Computed values

r2SCAN meta-GGA gives SrPtCuIn5 [Imm2] a R(450 nm) of 63 %, a R(550 nm) of 68 %, a R(633 nm) of 69 % and a R(650 nm) of 69 %.

r2SCAN+U predicts that Tl<sub>2</sub>MgNp<sub>3</sub>O<sub>12</sub> [P-1] has a ΔE<sub>hull</sub> of 98 meV atom⁻¹ and a theoretical density of 6.96 g/cm^3.